Computed values

We ran rev-vdW-DF2 on the process *cyclo-C5H5 → *CHCHCHCHCH on the Co(0001) facet (remark: this method missed its lab check) and found that its activation barrier from the adsorbed reactant is 0.79 eV.
We ran rev-vdW-DF2 on the reaction Ru(Me-amd)(CO)2* → Ru(Me-amd)(CO)* + CO* on Ru/Si-terminated CsCl-type RuSi(110) (Me-amd: N,N'-dimethylacetamidinate) (remark: this method missed its lab check) and found that its activation barrier from the adsorbed reactant is 0.82 eV.
When the dissociation of adsorbed CH$_{3}$OH into adsorbed CH$_{3}$ and OH on the Al-terminated Al$_{3}$Ti(110) surface is calculated with optB88-vdW//rev-vdW-DF2 (remark: the same calculation in rev-vdW-DF2 missed its lab check), the activation barrier from the adsorbed reactant is 1.08 eV and the energy of the transition state relative to the gas-phase reactant is 0.37 eV.
When the reaction Ru(cod)(CO)2* → Ru(cod)(CO)* + CO* on Ru(0001) (cod: 1,5-cyclooctadiene) is calculated with RPBE//rev-vdW-DF2, the activation barrier from the adsorbed reactant is 0.23 eV.
When NH$_{3}$* → NH$_{2}$* + H* on Al/Sc-terminated Al$_{3}$Sc(111) is calculated with r2SCAN+rVV10//rev-vdW-DF2 (remark: the same calculation in rev-vdW-DF2 missed its lab check), the activation barrier from the adsorbed reactant is 1.26 eV and the energy of the transition state relative to the gas-phase reactant is 0.14 eV.
When the dissociation of adsorbed CH$_{3}$N(CH$_{3}$)CH$_{2}$CNCH$_{3}$ into adsorbed CH$_{3}$NCCH$_{2}$ and N(CH$_{3}$)$_{2}$ on the Si-terminated CoSi$_{2}$(111) surface is calculated with rev-vdW-DF2 (remark: this method missed its lab check), the activation barrier from the adsorbed reactant is 0.78 eV.
We ran optB88-vdW//rev-vdW-DF2 on the reaction Mo(NH)Br* → Mo(HBr)N* on Mo/N-terminated β-Mo2N(001) (remark: the same calculation in rev-vdW-DF2 missed its lab check; a lower path, on which other bonds change too, may exist; only an estimate, as no saddle converged) and found that its activation barrier from the adsorbed reactant is 2.70 eV.
When the surface reaction HN(CH$_{3}$)$_{2}$* → N(CH$_{3}$)$_{2}$* + H* on the Al-terminated γ-TiAl(110) surface is calculated with rev-vdW-DF2 (remark: this method missed its lab check), the activation barrier from the adsorbed reactant is 1.06 eV and the energy of the transition state relative to the gas-phase reactant is -0.09 eV.
We ran rev-vdW-DF2 on CH$_{2}$CHCC* dissociation to CHCHCC* + H* at the (110) surface of molybdenum (remark: this method missed its lab check) and found that its activation barrier from the adsorbed reactant is 0.53 eV.
When SiCl$_{2}$* dissociation to SiCl* + Cl* at the (110) surface of tungsten is calculated with optB88-vdW//rev-vdW-DF2 (remark: the same calculation in rev-vdW-DF2 missed its lab check; further bonds break past the saddle), the activation barrier from the adsorbed reactant is 0.04 eV and the energy of the transition state relative to the gas-phase reactant is -2.92 eV.
When the reaction NHNH* → NHN* + H* on Rh(211) is calculated with RPBE//rev-vdW-DF2, the activation barrier from the adsorbed reactant is 1.04 eV and the energy of the transition state relative to the gas-phase reactant is -0.48 eV.
We ran r2SCAN+rVV10//rev-vdW-DF2 on AlH(CH$_{3}$)* → Al(CH$_{3}$)* + H* on Al/Ir-terminated IrAl(110) (remark: the same calculation in rev-vdW-DF2 missed its lab check; a bond is so stretched that an adsorbate may be little more than its pieces) and found that its activation barrier from the adsorbed reactant is 0.18 eV.
We ran r2SCAN+rVV10//rev-vdW-DF2 on splitting of chemisorbed MoO$_{2}$I$_{2}$ into adsorbed MoOI$_{2}$ and an oxygen adatom on Si-terminated MoSi$_{2}$(112) with the tetragonal structure (remark: the same calculation in rev-vdW-DF2 missed its lab check; the surface itself rearranges) and found that its activation barrier from the adsorbed reactant is 0.34 eV and its energy of the transition state relative to the gas-phase reactant is -3.44 eV.
When SiF$_{4}$(a) → SiF$_{3}$(a) + F(a) on the Si-terminated (110) face of Mo$_{3}$Si is calculated with optB88-vdW//rev-vdW-DF2 (remark: the same calculation in rev-vdW-DF2 missed its lab check), the activation barrier from the adsorbed reactant is 0.66 eV and the energy of the transition state relative to the gas-phase reactant is 0.37 eV.
When the reaction AlH(Me-amd)* → AlH* + Me-amd* on Al/Ni-terminated NiAl(110) (Me-amd: N,N'-dimethylacetamidinate) is calculated with r2SCAN+rVV10//rev-vdW-DF2 (remark: the same calculation in rev-vdW-DF2 missed its lab check; the saddle has no imaginary mode on a rigid slab), the activation barrier from the adsorbed reactant is 1.46 eV.
We ran optB88-vdW//rev-vdW-DF2 on the reaction AlH(acac)* → Al(acac)* + H* on Al-terminated RuAl(100) (acac: acetylacetonate) (remark: the same calculation in rev-vdW-DF2 missed its lab check) and found that its activation barrier from the adsorbed reactant is 1.18 eV.
We ran optB88-vdW//rev-vdW-DF2 on the reaction acac* → CH3C(O)CHC(CH2)O* + H* on Si-terminated NiSi2(111) (acac: acetylacetonate) (remark: the same calculation in rev-vdW-DF2 missed its lab check) and found that its activation barrier from the adsorbed reactant is 0.56 eV.
We ran rev-vdW-DF2 on AlHF$_{2}$(a) → AlHF(a) + F(a) on the Al-terminated (110) face of Al$_{3}$Ta (remark: this method missed its lab check; the top lies below the separated reactants or products) and found that its activation barrier from the adsorbed reactant is 0.68 eV and its energy of the transition state relative to the gas-phase reactant is -1.42 eV.
We ran optB88-vdW//rev-vdW-DF2 on SiH$_{3}$CH$_{3}$(ads) → CH$_{3}$(ads) + SiH$_{3}$(ads) on ScSi(010) (Sc/Si termination, cell axes c < a < b) (remark: the same calculation in rev-vdW-DF2 missed its lab check) and found that its activation barrier from the adsorbed reactant is 0.54 eV and its energy of the transition state relative to the gas-phase reactant is -0.59 eV.
When splitting of SiCl(CH₃)₂* into co-products SiClCH₃* and CH₃* on the (111) face of iridium is calculated with optB88-vdW//rev-vdW-DF2 (remark: the same calculation in rev-vdW-DF2 missed its lab check), the activation barrier from the adsorbed reactant is 0.62 eV.
When the reaction Ni(NO)* → Ni* + NO* on Ni/Si-terminated NiSi(111) is calculated with rev-vdW-DF2 (remark: this method missed its lab check; the surface itself rearranges), the activation barrier from the adsorbed reactant is 0.59 eV.
When the reaction Al(C2H5)(acac)* → Al(acac)* + C2H5* on Al/Co-terminated CoAl(110) (acac: acetylacetonate) is calculated with optB88-vdW//rev-vdW-DF2 (remark: the same calculation in rev-vdW-DF2 missed its lab check; the program warned about an electronic state), the activation barrier from the adsorbed reactant is 0.83 eV.
When the dissociation of adsorbed SiCl$_{2}$N(CH$_{3}$)$_{2}$ into adsorbed N(CH$_{3}$)$_{2}$ and SiCl$_{2}$ on Si-terminated ZrSi$_{2}$(021) (lattice parameters c < a < b) is calculated with RPBE//rev-vdW-DF2, the activation barrier from the adsorbed reactant is 0.71 eV.
When the reaction CH3C(CH3)NC(CH3)N* → CH3C(CH3)N* + CH3CN* on Co/Si-terminated CoSi(100) is calculated with r2SCAN+rVV10//rev-vdW-DF2 (remark: the same calculation in rev-vdW-DF2 missed its lab check; the energy of spin polarization is rev-vdW-DF2's; the slab's lower magnetic state isn't used), the activation barrier from the adsorbed reactant is 0.61 eV.